TiV2Cu (P4mm, no. 99) was studied in r2SCAN, where its first-neighbor distance r(V–V) equals 2.57 Å and its NN Ti–Cu separation equals 2.65 Å.
C3H6IN3S2 (C2/c) was studied in r2SCAN+rVV10, where its NN H–N separation equals 1.02 Å, its NN C–H separation equals 1.09 Å, its NN C–N separation equals 1.32 Å, its NN C–S separation equals 1.75 Å and its NN H–I separation equals 2.57 Å.
Within r2SCAN, NaCdSbS3 (C2/c, no. 15) is found to have a NN Sb–S separation of 2.45 Å, a NN Cd–S separation of 2.57 Å and a NN Na–S separation of 2.89 Å.
Mn5B2As (I4/mcm, no. 140) was studied in r2SCAN, where its first-neighbor distance r(B–B) equals 1.88 Å, its NN Mn–B separation equals 2.18 Å and its NN Mn–As separation equals 2.44 Å.